Computed values

Fe5Pt6Ge (space group Immm) by DFT-r2SCAN => density 14.95 g/cm³, energy above competing phases 36 meV/atom, cohesive energy 5.43 eV/atom, states at Fermi level 0.56 per eV per atom
Al2Mo3O12 (space group Pbcn) by DD-r2SCANH with spin-orbit coupling => excess of the least direct gap over the band gap by DD-r2SCANH 0.05 eV
Zr5TaSi4 (space group P4/m), (111) surface by r2SCAN+rVV10 => work function 4.16 eV
KInTe2 (space group I4/mcm) by r2SCAN+rVV10 => bulk modulus 22 GPa
(0001)-oriented Cu6ZnGe surface (space group P-6m2) by RPA, on RPBE's structures (remark: relaxed again to a volume 9% larger than its try's) => adsorption energy of CO in the RPA -0.35 eV
Yb3B5O12 (space group Pmna) by DFT-HSE06 => calculated band gap 4.43 eV
Hf2RhIn (space group P4/mmm), neutral missing hafnium atom by DFT-r2SCAN => change of the net moment by a vacancy -3.04 μB
MgHf3N4 (space group Pm-3m) by DFT-r2SCAN => mean linear thermal expansion at 300 K in the full quasi-harmonic approximation by r2SCAN 6.6 10⁻⁶/K, share of the positive part of the expansion at 300 K that modes with a negative Grüneisen parameter cancel, by r2SCAN 0.00 %